Simulation summary

formula & space group & functional & result \\
\hline
Pd-Cu-Au compound Pd$_{2}$CuAu$_{4}$ & C2/m & r2SCAN meta-GGA & density of states at the Fermi level 0.27 per eV per atom \\
Nb2Mn3Ir & C2/m & r2SCAN meta-GGA & closest Mn–Mn contact distance 2.49 angstrom; minimum manganese–iridium bond distance d$_{min}$ 2.54 angstrom; minimum niobium–iridium bond distance d$_{min}$ 2.92 angstrom \\
Cu$_{2}$MgP$_{2}$O$_{8}$ & P1 & r2SCAN shifted to the HSE06 gap & n (λ = 589 nm, E at 35° to c) 1.72; 589 nm refractive index along an indicatrix axis inclined at 19° to b 1.75; refractive index at 589 nm for light polarized at 46° to a 1.86 \\
Gd-Ga compound GdGa & Cmcm & r2SCAN meta-GGA & CIE L* 70; redness (a*) 3; b* coordinate in CIELAB colour space 0.00; C*$_{ab}$ 3 \\